Simulation summary

Dy2O3 (space group Ia-3), Br on O's site, in the growth that favours it most, with chemical potentials relative to the elements of -3.24 eV for Br and -6.32 eV for O by r2SCAN with HSE06 band edges (remark: not converged with the cell's size; the guest's 4f shell is frozen; not checked against measurements) -> defect formation energy at the valence band maximum (q = +1) -1.82 eV, defect formation energy at the valence band maximum (q = -1) 8.37 eV, formation energy ΔEf with the Fermi level at the center of the bandgap 0.91 eV
amorphous Si-O-C network in which 9% of the atoms are C and none are H (model stoichiometry Si42C10O64), reaction Si-C + CH3OH → Si-OCH3 + H-C of one molecule with one Si-C bond, for cleavage of one typical Si–C bond of length 1.95 Å, Si center bound to 2 O and 2 C, departing C bound to 4 Si, angles at C of 96°, 103° and 127° to the bond by transition-state theory on r2SCAN+rVV10 (remark: not checked against measurements; the glass is a bond-switching model; no tunnelling or back reaction) -> log10 of the pre-exponential factor in s⁻¹ at 900 °C, including the zero-point contribution 11.1
CuAu-ordered GaAlAs2 (space group P-4m2), I on As's site, an ordered alloy, in the growth that favours it most, with chemical potentials relative to the elements of -1.06 eV for I and -0.9 eV for As by r2SCAN with HSE06 band edges (remark: not checked against measurements) -> defect formation energy at the valence band maximum (q = +2) 0.27 eV, defect formation energy at the valence band maximum (q = +1) 1.70 eV, defect formation energy at the valence band maximum (q = 0) 3.07 eV, defect formation energy at the valence band maximum (q = -1) 5.14 eV, defect formation energy at the valence band maximum (q = -2) 7.06 eV, formation energy ΔEf with the Fermi level at the center of the bandgap 2.12 eV
Ti_i in amorphous Al3O3N, charge state q = +3, arithmetic mean over cells by r2SCAN+rVV10 on r2SCAN geometries (remark: not checked against measurements; a learned potential made the glass; a lower path may be missing; the glass settles at the lowest site, which raises the barrier) -> energy barrier to migrate 10 Å from the most stable site 3.32 eV